PBEsol run on Pb [Im-3m] finished: density of states within about 0.2 eV of the Fermi level = 0.574 states/eV per atom, mean Fermi velocity = 13.42 10⁵ m/s
r2SCAN run on AgI [F-43m] finished: theoretical smallest direct gap = 1.819 eV [measured: band gap = 2.8 eV (zincblende)]